Task: estimate the one-shot HSE06 on r2SCAN+rVV10 orbitals and geometries result for a free-standing (001) slab of antipolar orthorhombic (Pbca) ZrO2 with 6 cation layers (indexed on a 10.1 × 5.3 × 5.1 Å cell, bare, doped with 1 Ti for Zr per 53 Å² cell, dopants in the outermost cation layer) (remark: not checked against measurements).
Answer: energy of solution of rutile TiO2 with formation of monoclinic ZrO2 -0.440 eV per Ti

Q: What does r2SCAN+rVV10 give for a free-standing (001) slab of antipolar orthorhombic (Pbca) Hf0.5Zr0.5O2 with 6 cation layers (indexed on a 10.0 × 5.2 × 5.1 Å cell, Hf and Zr in alternate planes, bare, doped with 1 Ti for Hf per 53 Å² cell, dopants in the middle layers) (remark: not checked against measurements)?
A: The energy of solution of rutile TiO2 with formation of monoclinic HfO2 is 0.469 eV per Ti and the absolute difference in vacuum-level step between the doped and undoped films is 0.01 eV.